First-principles data

amorphous In-Ga-Zn oxide (In:Ga:Zn = 3:2:1), O atom (bonded to 1 In, 1 Ga and 1 Zn; 3.07 Å from the defect) at an O vacancy holding one H (charge +1; as H on metal; the missing O was bonded to 3 In and 1 Ga; nearest metals In at 1.9 Å, In at 2.2 Å, In at 2.6 Å, Ga at 2.7 Å and In at 3.8 Å) by r²SCAN (remark: not checked against measurements; a learned potential made the glass; without the cell's charged background, about 0.2 eV higher per unit of positive charge; with the core hole its sign may differ) => initial-state O 1s core-level binding energy shift relative to the O average in the defect-free film -0.08 eV, O 1s binding energy shift without final-state effects, relative to the same atom in the absence of the defect -0.14 eV
amorphous In-Ga-Zn oxide (In:Ga:Zn = 1:4:1), O atom (bonded to 4 Ga; 3.02 Å from the defect) at interstitial H (charge +1; as a hydroxyl; nearest metals Ga at 2.4 Å, Ga at 2.5 Å, Ga at 2.6 Å, Ga at 2.6 Å and In at 2.7 Å) by r²SCAN (remark: not checked against measurements; a learned potential made the glass; without the cell's charged background, about 0.2 eV higher per unit of positive charge; with the core hole its sign may differ) => initial-state O 1s core-level binding energy shift relative to the O average in the defect-free film 0.28 eV, O 1s binding energy shift without final-state effects, relative to the same atom in the absence of the defect 0.17 eV
a-In2O3, O atom (of a hydroxyl; neighbours In at 2.22 Å (which has 4 O), In at 2.28 Å (5 O), In at 2.47 Å (6 O); H at 0.980 Å; 0.98 Å from the defect) at an O vacancy holding two H (charge +2; as one H on metal and a hydroxyl; the missing O was bonded to 4 In; nearest metals In at 2.0 Å, In at 2.1 Å, In at 2.7 Å, In at 2.8 Å and In at 3.8 Å) by r²SCAN (remark: not checked against measurements; a learned potential made the glass; without the cell's charged background, about 0.2 eV higher per unit of positive charge; with the core hole its sign may differ) => initial-state O 1s core-level binding energy shift relative to the O average in the defect-free film 1.15 eV, O 1s binding energy shift without final-state effects, relative to the same atom in the absence of the defect 1.64 eV
a-InGaZnO4, O atom (bonded to 2 In and 1 Ga; to 2 In and 2 Ga without the defect; 3.30 Å from the defect) at an O vacancy holding two H (charge 0; as two H on metals; the missing O was bonded to 1 Ga and 3 Zn; nearest metals Zn at 1.7 Å, Zn at 1.9 Å, Zn at 2.5 Å, Ga at 3.1 Å and In at 3.4 Å) by r²SCAN (remark: not checked against measurements; a learned potential made the glass; with the core hole its sign may differ) => initial-state O 1s core-level binding energy shift relative to the O average in the defect-free film -0.31 eV, O 1s binding energy shift without final-state effects, relative to the same atom in the absence of the defect -0.23 eV
amorphous In-Ga-Zn oxide (In:Ga:Zn = 1:1:2), O atom (bonded to 2 In and 1 Zn; 2.64 Å from the defect) at an O vacancy (charge +2; the missing O was bonded to 2 In and 1 Ga; nearest metals In at 2.2 Å, Ga at 2.5 Å, In at 2.5 Å, Zn at 3.4 Å and In at 3.9 Å) by r²SCAN (remark: not checked against measurements; a learned potential made the glass; includes a lasting rearrangement of the glass; without the cell's charged background, about 0.2 eV higher per unit of positive charge; with the core hole its sign may differ) => initial-state O 1s core-level binding energy shift relative to the O average in the defect-free film -0.47 eV, O 1s binding energy shift without final-state effects, relative to the same atom in the absence of the defect 0.02 eV
In-Ga-O in the amorphous phase (In:Ga at. ratio 2:1), O atom (bonded to 3 In and 1 Ga; 3.60 Å from the defect) at interstitial H (charge -1; as H on metal; nearest metals In at 1.8 Å, In at 2.2 Å, Ga at 2.3 Å, In at 2.6 Å and Ga at 3.5 Å) by r²SCAN (remark: not checked against measurements; a learned potential made the glass; usually not the lowest form at this charge; without the cell's charged background, about 0.2 eV higher per unit of positive charge; with the core hole its sign may differ) => initial-state O 1s core-level binding energy shift relative to the O average in the defect-free film 0.02 eV, O 1s binding energy shift without final-state effects, relative to the same atom in the absence of the defect -0.04 eV
amorphous 1:3:2 indium-gallium-zinc oxide, O atom (bonded to 1 In, 1 Ga and 1 Zn; 3.12 Å from the defect) at an O vacancy (charge 0; the missing O was bonded to 1 In, 1 Ga and 1 Zn; nearest metals Zn at 1.5 Å, Ga at 1.6 Å, In at 2.5 Å, Ga at 3.1 Å and Ga at 3.1 Å) by r²SCAN (remark: not checked against measurements; a learned potential made the glass; with the core hole its sign may differ) => initial-state O 1s core-level binding energy shift relative to the O average in the defect-free film 0.10 eV, O 1s binding energy shift without final-state effects, relative to the same atom in the absence of the defect 0.17 eV
amorphous 4:2:3 indium-gallium-zinc oxide, O atom (bonded to 3 In and 1 Zn; 3.63 Å from the defect) at interstitial H (charge -1; as H on metal; nearest metals In at 1.9 Å, Ga at 2.0 Å, Ga at 2.1 Å, Ga at 2.8 Å and Zn at 3.4 Å) by r²SCAN (remark: not checked against measurements; a learned potential made the glass; usually not the lowest form at this charge; without the cell's charged background, about 0.2 eV higher per unit of positive charge; with the core hole its sign may differ) => initial-state O 1s core-level binding energy shift relative to the O average in the defect-free film 0.44 eV, O 1s binding energy shift without final-state effects, relative to the same atom in the absence of the defect 0.03 eV
amorphous 1:2:1 indium-gallium-zinc oxide, O atom (bonded to 1 In, 1 Ga and 1 Zn; 2.75 Å from the defect) at interstitial H (charge +1; as a hydroxyl; nearest metals Zn at 2.4 Å, Ga at 2.4 Å, In at 2.4 Å, Ga at 2.8 Å and In at 2.8 Å) by r²SCAN (remark: not checked against measurements; a learned potential made the glass; without the cell's charged background, about 0.2 eV higher per unit of positive charge; with the core hole its sign may differ) => initial-state O 1s core-level binding energy shift relative to the O average in the defect-free film -0.33 eV, O 1s binding energy shift without final-state effects, relative to the same atom in the absence of the defect 0.05 eV
amorphous 3:1:2 indium-gallium-zinc oxide, O atom (bonded to 3 In and 1 Zn; 3.77 Å from the defect) at interstitial H (charge -1; as H on metal; nearest metals Zn at 1.8 Å, In at 1.9 Å, Zn at 2.5 Å, In at 2.7 Å and Ga at 3.3 Å) by r²SCAN (remark: not checked against measurements; a learned potential made the glass; usually not the lowest form at this charge; includes a lasting rearrangement of the glass; without the cell's charged background, about 0.2 eV higher per unit of positive charge; with the core hole its sign may differ) => initial-state O 1s core-level binding energy shift relative to the O average in the defect-free film 0.54 eV, O 1s binding energy shift without final-state effects, relative to the same atom in the absence of the defect 0.06 eV
amorphous 1:3:6 indium-gallium-zinc oxide, O atom (bonded to 2 Ga and 1 Zn; 3.71 Å from the defect) at an O vacancy holding two H (charge +2; as one H on metal and a hydroxyl; the missing O was bonded to 1 Ga and 3 Zn; nearest metals Ga at 1.7 Å, Zn at 2.0 Å, Zn at 2.1 Å, Zn at 2.4 Å and Ga at 3.3 Å) by r²SCAN (remark: not checked against measurements; a learned potential made the glass; includes a lasting rearrangement of the glass; without the cell's charged background, about 0.2 eV higher per unit of positive charge; with the core hole its sign may differ) => initial-state O 1s core-level binding energy shift relative to the O average in the defect-free film 0.34 eV, O 1s binding energy shift without final-state effects, relative to the same atom in the absence of the defect 0.18 eV
amorphous 5:1:3 indium-gallium-zinc oxide, O atom (bonded to 4 In; 3.11 Å from the defect) at an O vacancy (charge 0; the missing O was bonded to 2 In and 1 Zn; nearest metals In at 1.4 Å, In at 2.1 Å, Zn at 2.2 Å, In at 3.2 Å and Zn at 3.3 Å) by r²SCAN (remark: not checked against measurements; a learned potential made the glass; with the core hole its sign may differ) => initial-state O 1s core-level binding energy shift relative to the O average in the defect-free film 0.43 eV, O 1s binding energy shift without final-state effects, relative to the same atom in the absence of the defect -0.10 eV
amorphous Ga-Zn oxide (Ga:Zn = 1:2), O atom (bonded to 1 Ga and 3 Zn; 3.25 Å from the defect) at an O vacancy (charge +2; the missing O was bonded to 4 Zn; nearest metals Zn at 2.1 Å, Zn at 2.4 Å, Zn at 2.5 Å, Zn at 2.9 Å and Ga at 3.0 Å) by r²SCAN (remark: not checked against measurements; a learned potential made the glass; includes a lasting rearrangement of the glass; without the cell's charged background, about 0.2 eV higher per unit of positive charge; with the core hole its sign may differ) => initial-state O 1s core-level binding energy shift relative to the O average in the defect-free film -0.11 eV, O 1s binding energy shift without final-state effects, relative to the same atom in the absence of the defect 0.33 eV
amorphous In-Ga-Zn oxide (In:Ga:Zn = 2:2:1), O atom (bonded to 1 In and 2 Ga; 3.96 Å from the defect) at interstitial H (charge -1; as H on metal; nearest metals In at 1.7 Å, In at 3.1 Å, In at 3.2 Å, Ga at 3.4 Å and Ga at 3.5 Å) by r²SCAN (remark: not checked against measurements; a learned potential made the glass; usually not the lowest form at this charge; includes a lasting rearrangement of the glass; without the cell's charged background, about 0.2 eV higher per unit of positive charge; with the core hole its sign may differ) => initial-state O 1s core-level binding energy shift relative to the O average in the defect-free film 0.49 eV, O 1s binding energy shift without final-state effects, relative to the same atom in the absence of the defect 0.23 eV
amorphous In-Ga-Zn oxide (In:Ga:Zn = 2:1:3), O atom (bonded to 2 In and 2 Zn; to 2 In and 1 Zn without the defect; 3.13 Å from the defect) at an O vacancy holding one H (charge -1; as H on metal; the missing O was bonded to 2 In and 2 Zn; nearest metals Zn at 1.9 Å, In at 1.9 Å, Zn at 2.3 Å, In at 2.6 Å and Zn at 3.7 Å) by r²SCAN (remark: not checked against measurements; a learned potential made the glass; it may ionize in a larger cell; metals trap two of the electrons, and in HSE06 such forms are almost never as stable as charge +1; without the cell's charged background, about 0.2 eV higher per unit of positive charge; with the core hole its sign may differ) => initial-state O 1s core-level binding energy shift relative to the O average in the defect-free film -0.25 eV, O 1s binding energy shift without final-state effects, relative to the same atom in the absence of the defect -0.09 eV
amorphous 2:1:1 indium-gallium-zinc oxide, O atom (bonded to 2 In and 1 Ga; 2.67 Å from the defect) at interstitial H (charge +1; as a hydroxyl; nearest metals In at 2.5 Å, Ga at 2.7 Å, In at 2.7 Å, In at 2.8 Å and In at 3.1 Å) by r²SCAN (remark: not checked against measurements; a learned potential made the glass; without the cell's charged background, about 0.2 eV higher per unit of positive charge; with the core hole its sign may differ) => initial-state O 1s core-level binding energy shift relative to the O average in the defect-free film -0.25 eV, O 1s binding energy shift without final-state effects, relative to the same atom in the absence of the defect 0.04 eV